First-principles data

orthorhombic MgZnHfO4 in Imma, neutral Zn-on-Hf antisite, 28-site supercell by r²SCAN+D3(BJ) → total spin magnetic moment of the cell 2 μ_B, max. atomic spin moment m_s 0.273 μ_B
TlI3 in Pnma, (010) surface, 9.3 Å film by DFT-PBEsol → calculated energy band gap 1.39 eV
tetragonal Ir4Co5 in I4/mmm, (110) surface plane, 11.0 Å thick by PET-OMat-S (machine-learned potential) → γ_surf 2.71 J/m^2
cubic Sr2Ca6Ir in Fm-3m, La incorporated on the Ca sublattice, sublattice concentration 1/24 by DFT-r2SCAN → a 11.44 Å, average nearest-neighbor distance at the doped site 2.563 Å, volume change per atom 0.033 %
triclinic Hf4Ni2AsP in P-1 by DFT-HSE06 → formation energy per atom -0.96 eV/atom
monoclinic LaPd2Sn2 in C2/m, (100) surface plane, 8.4 Å thick by DFT-r2SCAN → γ_surf 1.11 J/m^2
rhombohedral KIrF6 in R-3m, (11-20) surface plane, 11.4 Å thick by DFT (LDA) → total magnetic moment per atom 0.25 μ_B/atom
orthorhombic NbCo in Pnma, (001) surface plane, 10.0 Å thick by DFT-HSE06 → mean density of states in a window of roughly ±0.2 eV centred on E_F 0.494 states/eV per atom
monoclinic Ca4PAsBr2 in P2/m, neutral Ca vacancy (next to 1 As, 3 Br and 2 P), 32-site supercell by DFT-HSE06 → calculated max. energy gap near E_F 1.452 eV, calculated electronic gap between occupied and empty levels 0.719 eV, total spin magnetic moment of the cell 2 μ_B, max. atomic spin moment m_s 0.239 μ_B
orthorhombic MgAg2Ga5 in Pbam, neutral Mg vacancy, 32-atom supercell, elemental reference states by DFT-PBEsol → formation energy 0.72 eV
Pb5Sn2Se7 in C2/m by DFT-PBEsol → calculated energy band gap 0.00 eV
monoclinic Ga6Al2P5As3 in Pm, neutral interstitial P, 32-site supercell by DFT-HSE06 → calculated max. energy gap near E_F 0.553 eV, calculated electronic gap between occupied and empty levels 0.000 eV
trigonal Ni2AgIn2 in P3m1 by HSEsol → mean density of states in a window of roughly ±0.2 eV centred on E_F 0.420 states/eV per atom
CaNi2Ga2 in I4/mmm by PBEsol+DMFT → largest long-lived d-shell local moment in the paramagnetic state 0.065 μ_B, largest unscreened (instantaneous) d-shell local moment 0.968 μ_B
monoclinic InAl2GaBP5 in Cm by DFT-PBEsol → average distance from Ga to its 4 nearest neighbors 2.340 Å, average distance from Al to its 4 nearest neighbors 2.344 Å
orthorhombic KNaPdS2 in Cmc21, neutral interstitial K, 50-site supercell by DFT-HSE06 → calculated max. energy gap near E_F 2.199 eV, calculated electronic gap between occupied and empty levels 0.000 eV